Calculations on the initial uptake of bis(cyclopentadienyl)ruthenium after the inhibitor ethanol (100 Pa; a layer with a one-molecule gap in each cell wherever it stays) on bare TiN(100) substrate compared with an amorphous Si3N4 substrate exposing 4.3 NH2 and 4.3 NH sites per nm² (precursor at 10 Pa) with transition-state theory on optB88-vdW//r2SCAN+rVV10 (no better than guessing on published processes) (remark: r2SCAN+rVV10 missed its lab check on sticking probabilities; first steps on ideal surfaces, not a film's selectivity; one patch of a glass that a learned potential made; the limits are for a further step that takes 1 s or no time; the slab has a lower form; this approach missed its lab check on selectivity; uptake on Si3N4 is rough; uptake on TiN(100) may be too low) yield a lower limit of lg(r_TiN(100)/r_Si3N4) at 150 °C of -13.0, a lower limit of lg(r_TiN(100)/r_Si3N4) at 250 °C of -12.7, a lower limit of lg(r_TiN(100)/r_Si3N4) at 350 °C of -12.5, an upper limit of log10 of the uptake rate on TiN(100) over that on Si3N4 at 150 °C of -1.5, an upper limit of log10 of the uptake rate on TiN(100) over that on Si3N4 at 250 °C of -1.0 and an upper limit of log10 of the uptake rate on TiN(100) over that on Si3N4 at 350 °C of -0.7.
With PBE0-D3(BJ)//ωB97X-D3(BJ), we obtain for the gas-phase reaction SiCl(CH3)3 + SiF(OH)(OSiH3)2 → Si(CH3)3(OSiF(OSiH3)2) + HCl (second reactant: a molecular model of a silanol beside a fluoride; surface modeled: silica) (remark: not checked against measurements) a 298 K reaction enthalpy of -15.4 kJ mol⁻¹.